First-principles data

According to r²SCAN shifted to the HSE06 gap, TaRb3H8 (C2/c) has a photon energy at which the direct absorption coefficient reaches 1 μm⁻¹ of 4.12 eV, a calculated absorption onset relative to the band gap of 0.45 eV, a photon energy at which the direct absorption coefficient reaches 10 μm⁻¹ of 4.40 eV, an α_dir(589 nm) of 0.00 per μm and a η_max of an ideal 0.5 μm thick solar cell (direct transitions only) of 0.0 %.
According to r²SCAN+U shifted to the HSE06 gap, WU3Cs2O12 (C2/m) has a photon energy at which the direct absorption coefficient reaches 1 μm⁻¹ of 2.91 eV, a calculated absorption onset relative to the band gap of 0.00 eV, a photon energy at which the direct absorption coefficient reaches 10 μm⁻¹ of 4.53 eV, an α_dir(589 nm) of 0.00 per μm and a η_max of an ideal 0.5 μm thick solar cell (direct transitions only) of 0.6 %.
At the r²SCAN shifted to the HSE06 gap level, Cs2Th(NO3)6 (P21/c) shows a photon energy at which the direct absorption coefficient reaches 1 μm⁻¹ of 5.87 eV, a calculated absorption onset relative to the band gap of 0.06 eV, a photon energy at which the direct absorption coefficient reaches 10 μm⁻¹ of 6.04 eV, an α_dir(589 nm) of 0.00 per μm and a η_max of an ideal 0.5 μm thick solar cell (direct transitions only) of 0.0 %.
At the r²SCAN shifted to the HSE06 gap level, zircon-type praseodymium orthovanadate (remark: 4f levels left out) shows a photon energy at which the direct absorption coefficient reaches 1 μm⁻¹ of 4.82 eV, a calculated absorption onset relative to the band gap of 0.29 eV, a photon energy at which the direct absorption coefficient reaches 10 μm⁻¹ of 5.24 eV, an α_dir(589 nm) of 0.00 per μm and a η_max of an ideal 0.5 μm thick solar cell (direct transitions only) of 0.0 %.
According to r²SCAN shifted to the HSE06 gap, ZnBaSi3O8 (P-1) has a photon energy at which the direct absorption coefficient reaches 1 μm⁻¹ of 6.33 eV, a calculated absorption onset relative to the band gap of 0.30 eV, a photon energy at which the direct absorption coefficient reaches 10 μm⁻¹ of 7.84 eV, an α_dir(589 nm) of 0.00 per μm and a η_max of an ideal 0.5 μm thick solar cell (direct transitions only) of 0.0 %.
According to r²SCAN+U shifted to the HSE06 gap, NiAg2Cl4 (Cmmm) has a photon energy at which the direct absorption coefficient reaches 1 μm⁻¹ of 4.48 eV, a calculated absorption onset relative to the band gap of 1.54 eV, a photon energy at which the direct absorption coefficient reaches 10 μm⁻¹ of 5.07 eV, an α_dir(589 nm) of 0.00 per μm and a η_max of an ideal 0.5 μm thick solar cell (direct transitions only) of 0.6 %.
According to r²SCAN+rVV10 shifted to the HSE06 gap, CdAg2GeCl6 (R3) has a photon energy at which the direct absorption coefficient reaches 1 μm⁻¹ of 3.90 eV, a calculated absorption onset relative to the band gap of 0.26 eV, a photon energy at which the direct absorption coefficient reaches 10 μm⁻¹ of 4.15 eV, an α_dir(589 nm) of 0.00 per μm and a η_max of an ideal 0.5 μm thick solar cell (direct transitions only) of 0.1 %.
According to r²SCAN shifted to the HSE06 gap, YO(OH) (P21/m) has a photon energy at which the direct absorption coefficient reaches 1 μm⁻¹ of 6.31 eV, a calculated absorption onset relative to the band gap of 0.52 eV, a photon energy at which the direct absorption coefficient reaches 10 μm⁻¹ of 6.60 eV, an α_dir(589 nm) of 0.00 per μm and a η_max of an ideal 0.5 μm thick solar cell (direct transitions only) of 0.0 %.
According to r²SCAN shifted to the HSE06 gap, BaNaP3O6N3H3 (C2/m) has a photon energy at which the direct absorption coefficient reaches 1 μm⁻¹ of 7.69 eV, a calculated absorption onset relative to the band gap of 1.10 eV, a photon energy at which the direct absorption coefficient reaches 10 μm⁻¹ of 8.27 eV, an α_dir(589 nm) of 0.00 per μm and a η_max of an ideal 0.5 μm thick solar cell (direct transitions only) of 0.0 %.
According to r²SCAN+rVV10 shifted to the HSE06 gap, TmSCl (Pmmn) (remark: 4f levels left out) has a photon energy at which the direct absorption coefficient reaches 1 μm⁻¹ of 4.53 eV, a calculated absorption onset relative to the band gap of 0.63 eV, a photon energy at which the direct absorption coefficient reaches 10 μm⁻¹ of 4.60 eV, an α_dir(589 nm) of 0.00 per μm and a η_max of an ideal 0.5 μm thick solar cell (direct transitions only) of 0.0 %.
According to r²SCAN+U shifted to the HSE06 gap, Tutton salt Rb2Mn(SeO4)2·6H2O has a photon energy at which the direct absorption coefficient reaches 1 μm⁻¹ of 6.69 eV, a calculated absorption onset relative to the band gap of 2.50 eV, a photon energy at which the direct absorption coefficient reaches 10 μm⁻¹ of 7.25 eV, an α_dir(589 nm) of 0.00 per μm and a η_max of an ideal 0.5 μm thick solar cell (direct transitions only) of 0.0 %.
At the r²SCAN+rVV10 shifted to the HSE06 gap level, BaIn2ThCl8 (Pmmm) shows a photon energy at which the direct absorption coefficient reaches 1 μm⁻¹ of 3.64 eV, a calculated absorption onset relative to the band gap of 0.07 eV, a photon energy at which the direct absorption coefficient reaches 10 μm⁻¹ of 3.85 eV, an α_dir(589 nm) of 0.00 per μm and a η_max of an ideal 0.5 μm thick solar cell (direct transitions only) of 0.8 %.
According to r²SCAN+rVV10 shifted to the HSE06 gap, Cs5S2F (C2/c) has a photon energy at which the direct absorption coefficient reaches 1 μm⁻¹ of 3.58 eV, a calculated absorption onset relative to the band gap of 0.31 eV, a photon energy at which the direct absorption coefficient reaches 10 μm⁻¹ of 4.09 eV, an α_dir(589 nm) of 0.00 per μm and a η_max of an ideal 0.5 μm thick solar cell (direct transitions only) of 1.0 %.
According to r²SCAN shifted to the HSE06 gap, CaZrS3O12 (R3c) has a photon energy at which the direct absorption coefficient reaches 1 μm⁻¹ of 5.94 eV, a calculated absorption onset relative to the band gap of 0.03 eV, a photon energy at which the direct absorption coefficient reaches 10 μm⁻¹ of 6.13 eV, an α_dir(589 nm) of 0.00 per μm and a η_max of an ideal 0.5 μm thick solar cell (direct transitions only) of 0.0 %.
At the r²SCAN shifted to the HSE06 gap with spin–orbit coupling level, YPb2RbCl8 (P2/m) shows a photon energy at which the direct absorption coefficient reaches 1 μm⁻¹ of 4.19 eV, a calculated absorption onset relative to the band gap of 0.38 eV, a photon energy at which the direct absorption coefficient reaches 10 μm⁻¹ of 4.41 eV, an α_dir(589 nm) of 0.00 per μm and a η_max of an ideal 0.5 μm thick solar cell (direct transitions only) of 0.0 %.
At the r²SCAN+rVV10 shifted to the HSE06 gap level, C12H16Cl2N4O5 (P-1) shows a photon energy at which the direct absorption coefficient reaches 1 μm⁻¹ of 3.74 eV, a calculated absorption onset relative to the band gap of 0.10 eV, a photon energy at which the direct absorption coefficient reaches 10 μm⁻¹ of 3.86 eV, an α_dir(589 nm) of 0.00 per μm and a η_max of an ideal 0.5 μm thick solar cell (direct transitions only) of 0.4 %.
According to r²SCAN+U+rVV10 shifted to the HSE06 gap, Mn3VBr8 (R-3m) has a photon energy at which the direct absorption coefficient reaches 1 μm⁻¹ of 3.85 eV, a calculated absorption onset relative to the band gap of 0.08 eV, a photon energy at which the direct absorption coefficient reaches 10 μm⁻¹ of 5.62 eV, an α_dir(589 nm) of 0.00 per μm and a η_max of an ideal 0.5 μm thick solar cell (direct transitions only) of 0.1 %.
According to r²SCAN+U shifted to the HSE06 gap, CeNa3Br6 (C2) has a photon energy at which the direct absorption coefficient reaches 1 μm⁻¹ of 6.22 eV, a calculated absorption onset relative to the band gap of 1.37 eV, a photon energy at which the direct absorption coefficient reaches 10 μm⁻¹ of 7.24 eV, an α_dir(589 nm) of 0.00 per μm and a η_max of an ideal 0.5 μm thick solar cell (direct transitions only) of 0.0 %.
According to r²SCAN+U shifted to the HSE06 gap, Fe6CuBa7F34 (C2/m) has a photon energy at which the direct absorption coefficient reaches 1 μm⁻¹ of 6.00 eV, a calculated absorption onset relative to the band gap of 1.48 eV, a photon energy at which the direct absorption coefficient reaches 10 μm⁻¹ of 7.71 eV, an α_dir(589 nm) of 0.00 per μm and a η_max of an ideal 0.5 μm thick solar cell (direct transitions only) of 0.0 %.
At the r²SCAN+rVV10 shifted to the HSE06 gap level, Al4MnZnSe8 (P-4) shows a photon energy at which the direct absorption coefficient reaches 1 μm⁻¹ of 3.41 eV, a calculated absorption onset relative to the band gap of 0.09 eV, a photon energy at which the direct absorption coefficient reaches 10 μm⁻¹ of 4.15 eV, an α_dir(589 nm) of 0.00 per μm and a η_max of an ideal 0.5 μm thick solar cell (direct transitions only) of 1.6 %.
At the r²SCAN shifted to the HSE06 gap level, NbRb3F8 (P6_3mc) shows a photon energy at which the direct absorption coefficient reaches 1 μm⁻¹ of 5.37 eV, a calculated absorption onset relative to the band gap of 0.36 eV, a photon energy at which the direct absorption coefficient reaches 10 μm⁻¹ of 7.69 eV, an α_dir(589 nm) of 0.00 per μm and a η_max of an ideal 0.5 μm thick solar cell (direct transitions only) of 0.0 %.
At the r²SCAN shifted to the HSE06 gap with spin–orbit coupling level, Fr2ThF6 (P-62m) shows a photon energy at which the direct absorption coefficient reaches 1 μm⁻¹ of 8.07 eV, a calculated absorption onset relative to the band gap of 0.08 eV, a photon energy at which the direct absorption coefficient reaches 10 μm⁻¹ of 8.64 eV, an α_dir(589 nm) of 0.00 per μm and a η_max of an ideal 0.5 μm thick solar cell (direct transitions only) of 0.0 %.
According to r²SCAN shifted to the HSE06 gap, Rb2Zn(SeO4)2·6H2O (P2_1/c) has a photon energy at which the direct absorption coefficient reaches 1 μm⁻¹ of 6.95 eV, a calculated absorption onset relative to the band gap of 0.90 eV, a photon energy at which the direct absorption coefficient reaches 10 μm⁻¹ of 7.39 eV, an α_dir(589 nm) of 0.00 per μm and a η_max of an ideal 0.5 μm thick solar cell (direct transitions only) of 0.0 %.
According to r²SCAN shifted to the HSE06 gap with spin–orbit coupling, LaHAt2 (P63/mmc) has a photon energy at which the direct absorption coefficient reaches 1 μm⁻¹ of 2.99 eV, a calculated absorption onset relative to the band gap of 0.13 eV, a photon energy at which the direct absorption coefficient reaches 10 μm⁻¹ of 3.31 eV, an α_dir(589 nm) of 0.00 per μm and a η_max of an ideal 0.5 μm thick solar cell (direct transitions only) of 4.8 %.
At the r²SCAN shifted to the HSE06 gap with spin–orbit coupling level, SrCaPb2Cl8 (P2/m) shows a photon energy at which the direct absorption coefficient reaches 1 μm⁻¹ of 4.29 eV, a calculated absorption onset relative to the band gap of 0.41 eV, a photon energy at which the direct absorption coefficient reaches 10 μm⁻¹ of 4.48 eV, an α_dir(589 nm) of 0.00 per μm and a η_max of an ideal 0.5 μm thick solar cell (direct transitions only) of 0.0 %.
According to r²SCAN+rVV10 shifted to the HSE06 gap, NaMn(SCN)3·3H2O (P-3) has a photon energy at which the direct absorption coefficient reaches 1 μm⁻¹ of 4.38 eV, a calculated absorption onset relative to the band gap of 0.00 eV, a photon energy at which the direct absorption coefficient reaches 10 μm⁻¹ of 4.40 eV, an α_dir(589 nm) of 0.00 per μm and a η_max of an ideal 0.5 μm thick solar cell (direct transitions only) of 0.0 %.
According to r²SCAN shifted to the HSE06 gap, AgInMo2O8 (P-3m1) has a photon energy at which the direct absorption coefficient reaches 1 μm⁻¹ of 4.78 eV, a calculated absorption onset relative to the band gap of 0.08 eV, a photon energy at which the direct absorption coefficient reaches 10 μm⁻¹ of 4.92 eV, an α_dir(589 nm) of 0.00 per μm and a η_max of an ideal 0.5 μm thick solar cell (direct transitions only) of 0.0 %.
At the r²SCAN+rVV10 shifted to the HSE06 gap level, C11H12NO5P (P21) shows a photon energy at which the direct absorption coefficient reaches 1 μm⁻¹ of 4.62 eV, a calculated absorption onset relative to the band gap of 0.12 eV, a photon energy at which the direct absorption coefficient reaches 10 μm⁻¹ of 5.15 eV, an α_dir(589 nm) of 0.00 per μm and a η_max of an ideal 0.5 μm thick solar cell (direct transitions only) of 0.0 %.
At the r²SCAN+rVV10 shifted to the HSE06 gap level, C6H12CuN6O10 (P-1) shows a photon energy at which the direct absorption coefficient reaches 1 μm⁻¹ of 4.14 eV, a calculated absorption onset relative to the band gap of 0.07 eV, a photon energy at which the direct absorption coefficient reaches 10 μm⁻¹ of 6.04 eV, an α_dir(589 nm) of 0.00 per μm and a η_max of an ideal 0.5 μm thick solar cell (direct transitions only) of 0.0 %.
At the r²SCAN shifted to the HSE06 gap level, Ba5Nb2O9(O2) (C2/c) shows a photon energy at which the direct absorption coefficient reaches 1 μm⁻¹ of 4.64 eV, a calculated absorption onset relative to the band gap of 0.41 eV, a photon energy at which the direct absorption coefficient reaches 10 μm⁻¹ of 5.72 eV, an α_dir(589 nm) of 0.00 per μm and a η_max of an ideal 0.5 μm thick solar cell (direct transitions only) of 0.0 %.
According to r²SCAN shifted to the HSE06 gap, PuO2H (P2_1/m) has a photon energy at which the direct absorption coefficient reaches 1 μm⁻¹ of 2.92 eV, a calculated absorption onset relative to the band gap of 0.17 eV, a photon energy at which the direct absorption coefficient reaches 10 μm⁻¹ of 3.49 eV, an α_dir(589 nm) of 0.00 per μm and a η_max of an ideal 0.5 μm thick solar cell (direct transitions only) of 5.0 %.
According to r²SCAN+rVV10 shifted to the HSE06 gap, C9H12O3S (P2_1) has a photon energy at which the direct absorption coefficient reaches 1 μm⁻¹ of 4.77 eV, a calculated absorption onset relative to the band gap of 0.09 eV, a photon energy at which the direct absorption coefficient reaches 10 μm⁻¹ of 4.86 eV, an α_dir(589 nm) of 0.00 per μm and a η_max of an ideal 0.5 μm thick solar cell (direct transitions only) of 0.0 %.